formula  functional  remark  result
(TeO2)0.8(Li2O)0.15(Nb2O5)0.05 glass  r2SCAN+rVV10  a learned potential made the glass  harmonic heat capacity (500 K) 0.493 J/(g K); harmonic heat capacity (600 K) 0.508 J/(g K)
amorphous In67Si15Sn10Zn8 oxide  r2SCAN+rVV10  a learned potential made the glass  harmonic heat capacity (500 K) 0.464 J/(g K); harmonic heat capacity (600 K) 0.479 J/(g K)
Al0.58Ti0.42O1.71 glass  r2SCAN+rVV10  a learned potential made the glass  harmonic heat capacity (100 K) 0.225 J/(g K); harmonic heat capacity (150 K) 0.389 J/(g K); harmonic heat capacity (200 K) 0.529 J/(g K); harmonic heat capacity (250 K) 0.641 J/(g K); harmonic heat capacity (300 K) 0.728 J/(g K); harmonic heat capacity (400 K) 0.844 J/(g K)
Ge49In20Se31 glass  r2SCAN+rVV10  a learned potential made the glass  harmonic heat capacity (500 K) 0.295 J/(g K); harmonic heat capacity (600 K) 0.297 J/(g K)
amorphous In57Zn43 oxide  r2SCAN+rVV10  a learned potential made the glass  harmonic heat capacity (100 K) 0.189 J/(g K); harmonic heat capacity (150 K) 0.269 J/(g K); harmonic heat capacity (200 K) 0.329 J/(g K); harmonic heat capacity (250 K) 0.372 J/(g K); harmonic heat capacity (300 K) 0.402 J/(g K); harmonic heat capacity (400 K) 0.438 J/(g K)
amorphous Ga31In29Sn21Zn19 oxide  r2SCAN+rVV10  a learned potential made the glass  harmonic heat capacity (500 K) 0.483 J/(g K); harmonic heat capacity (600 K) 0.499 J/(g K)
Zr0.66Al0.22Ti0.12O1.89 glass  r2SCAN+rVV10  a learned potential made the glass  harmonic heat capacity (100 K) 0.183 J/(g K); harmonic heat capacity (150 K) 0.299 J/(g K); harmonic heat capacity (200 K) 0.393 J/(g K); harmonic heat capacity (250 K) 0.464 J/(g K); harmonic heat capacity (300 K) 0.516 J/(g K); harmonic heat capacity (400 K) 0.583 J/(g K)
amorphous Fe75B20Zr5  DFT (r2SCAN)  a learned potential made the glass  harmonic heat capacity (500 K) 0.484 J/(g K); harmonic heat capacity (600 K) 0.492 J/(g K)